Computed values

Q: What does r2SCAN and PBEsol+U give for BiMgIrO6 (P-31c)?
A: The strongest infrared line is 597 cm-1, the strongest infrared line's intensity is 3976 km/mol, the total infrared intensity is 16877 km/mol and the highest polar longitudinal frequency is 617 cm-1.

Task: estimate the HSE06+SOC result for electrons in SbSe2 (C2/m).
Answer: Seebeck coefficient at 300 K (doping 1e+18 per cm³) -405 μV/K, Seebeck coefficient at 300 K (doping 1e+19 per cm³) -214 μV/K, Seebeck coefficient at 300 K (doping 1e+20 per cm³) -77 μV/K and Seebeck coefficient at 300 K (doping 1e+21 per cm³) -34 μV/K

Task: estimate the r2SCAN+SOC result for n-type conduction in Zn2BaSi2O7 (No. 63).
Answer: Seebeck coefficient at 600 K (doping 1e+18 per cm³) -473 μV/K, Seebeck coefficient at 600 K (doping 1e+19 per cm³) -278 μV/K and Seebeck coefficient at 600 K (doping 1e+20 per cm³) -110 μV/K

Q: What does r2SCAN meta-GGA give for FeCuCa2O3Se (No. 129) (remark: without LO-TO splitting)?
A: The highest zone-center phonon frequency is 678 cm-1.